Calculated properties

Task: estimate the DFT (PBEsol) result for Lu$_{2}$BiSbO$_{6}$ [R3] ((0001) biaxial strain, ε = -1%).
Answer: lattice parameter along the a axis 5.905 Å, unit-cell parameter c 14.97 Å, crystallographic density D$_{x}$ 8.559 g/cc, mean NN distance 2.118 Å, minimum first-shell coordination distance d$_{min}$ of Sb 2.078 Å and longest Sb–X distance (X = first-shell neighbor) 2.078 Å

Task: estimate the rSCAN result for Sc$_{3}$Ru$_{2}$Cd [P4/mmm] (remark: doubtful: it includes the strain energy of another functional's geometry).
Answer: formation energy from the elements -0.58 eV atom⁻¹

Task: estimate the HSE12s result for WPt [P-1].
Answer: density of states N(E) averaged over approximately E$_{F}$ ± 0.4 eV 0.458 states/eV per atom

Q: What does HSE06 hybrid DFT give for Sc2InN3 [P-3m1]?
A: The computed smallest direct gap is 3.311 eV.

Task: estimate the MS-B86bl result for AlSc$_{2}$In [Pmmm].
Answer: volume 21.2 Å³ per atom

Task: estimate the HSE06 hybrid DFT result for MgCdZn$_{2}$S$_{4}$ [P-42m] ((001) biaxial strain, ε = -1%).
Answer: computed VBM–CBM gap 3.15 eV

Task: estimate the PET-OMat-S (machine-learned potential) result for AlPt2Ga [I4/mmm].
Answer: volume 15.0 Å³ per atom

Task: estimate the optB88-vdW result for Rb2Cd2SSe2 [C2/m] (remark: doubtful).
Answer: m$_{h}$* (harmonic average over directions) 0.725 m₀

Task: estimate the r2SCAN meta-GGA result for Sc3Pd2Zn3Si [P-62m].
Answer: bulk resistivity at room temperature 26.4 μΩ cm

Q: What does DFT (PBEsol) give for Pd3MgO6 [Cmmm]?
A: The min. optical phonon freq. at Γ (imag. as negative) is 154.5 cm⁻¹, the κ$_{l}$,avg (300 K) is 29.32 W m-1 K-1 and the average κ$_{L}$ at 300 K (isotopically pure) is 30.80 W m-1 K-1.

Task: estimate the HSE06 hybrid DFT result for RhPdCuAl [F-43m] (at 6 GPa).
Answer: density of states N(E) averaged over approximately E$_{F}$ ± 0.2 eV 0.160 states/eV per atom and average band velocity magnitude at E$_{F}$ 10.13 10⁵ m/s

Q: What does PBEsol on HSE06 bands+SOC give for ScGaAl$_{2}$N$_{4}$ [Cmmm] (uniaxial strain ∥ [100]: +2.4%)?
A: The 300 K electron mobility averaged over x, y and z is 191.6 cm2/V·s, the μ$_{e}$ along the stress axis at 300 K is 277.1 cm2/V·s, the average μ$_{e}$ perpendicular to the stress direction at T = 300 K is 148.8 cm2/V·s, the hole mobility μ$_{h}$ at 300 K (averaged over directions) is 79.53 cm2/V·s, the 300 K mobility of holes in the loading direction is 39.23 cm2/V·s and the average μ$_{h}$ normal to the stress axis at 300 K is 99.68 cm2/V·s.

Q: What does PET-MAD-S 1.6 (machine-learned potential) give for SrTiPt2Sn [I-4m2]?
A: The volume is 21.7 Å³ per atom.

Experiment gives HfSe2 (P-3m1) a band gap of 1.13 eV (n-type).
Q: What does revPBE0 give for HfSe$_{2}$ (hafnium diselenide) [R-3m] (1 GPa)?
A: The computed VBM–CBM gap is 1.65 eV.

Task: estimate the DFT (PBEsol) result for MgLuY [I4mm] (at the lattice parameters of MgLaY) (remark: doubtful: the average over energy may be far from the value at the Fermi level itself, and can even change the other way).
Answer: density of states N(E) averaged over approximately E$_{F}$ ± 0.2 eV 1.667 states/eV per atom

Task: estimate the r2SCAN meta-GGA result for PdPt$_{3}$B$_{2}$ [Pm].
Answer: crystallographic density D$_{x}$ 15.17 g/cc, mean NN distance 2.136 Å, mean nearest-neighbour (NN) distance of palladium for a coordination number of 3 2.200 Å and mean nearest-neighbour (NN) distance of platinum for a coordination number of 3 2.136 Å

Q: What does HSE06 hybrid DFT give for KTaF6 [Fm-3m]?
A: The ν$_{H}$ is 0.338.

Task: estimate the HSE06 hybrid DFT result for Cd6S5Se [C2/m].
Answer: computed VBM–CBM gap 0.95 eV

Task: estimate the rMS-RPBEl result for Sr$_{2}$BeSb$_{2}$ [Cmc2$_{1}$].
Answer: formation energy from the elements -0.70 eV atom⁻¹

Task: estimate the r²SCAN+rVV10 result for K$_{2}$NaInI$_{4}$ [P2/m] (uniaxial strain ∥ [010]: -0.75%).
Answer: volume 40.2 Å³ per atom

Task: estimate the AM05 result for NaLi$_{2}$BrI$_{2}$ [I4/mmm] (3 GPa).
Answer: static dielectric constant κ 9.8

Q: What does non-SCC DFTB (tight binding) give for w-boron nitride ([1-100], [11-20] shear strain component = +2.25%)?
A: The strain energy is 3.116 meV/atom and the shear stress is 6.965 GPa.

Q: What does HSE06 hybrid DFT give for Ru$_{2}$AlGa [P4/mmm]?
A: The Debye temperature from elastic wave velocities is 490.0 K.

Task: estimate the DFT (PBEsol) result for Rb2HfCl4Br2 [I4/mmm].
Answer: formation energy from the elements -1.96 eV atom⁻¹

Q: What does WC give for Na$_{2}$YAsO$_{4}$ [P2/m]?
A: The conduction-band effective mass is 0.45 m₀.

Task: estimate the r2SCAN meta-GGA result for Zn$_{2}$SSe [P3m1] (uniaxial strain ∥ [0001]: +2.25%).
Answer: mean transverse normal strain -0.498 %

Q: What does HSE06 hybrid DFT give for BaSWO$_{6}$ [P3]?
A: The computed VBM–CBM gap is 4.67 eV.

Q: What does PET-MAD-S 1.6 (machine-learned potential) give for Mg$_{2}$PdH$_{4}$ [I4/mmm]?
A: The bulk modulus is 72 GPa.

Task: estimate the r2SCAN meta-GGA result for Pd$_{7}$Sb [Fm-3m] (remark: without LO-TO splitting).
Answer: top zone-centre optical mode 218 cm⁻¹

Q: What does PET-OMAD-S (machine-learned potential) give for Sr$_{2}$ScWS$_{3}$O$_{3}$ [Cm]?
A: The volume is 17.5 Å³ per atom.

Task: estimate the AM05 result for CdZn2SSe2 [Cm].
Answer: m$_{h}$* (harmonic average over directions) 0.244 m₀

Q: What does HSE06 hybrid DFT give for BaSr$_{2}$Cu$_{3}$O$_{6}$ [C2/m]?
A: The volume is 13.9 Å³ per atom.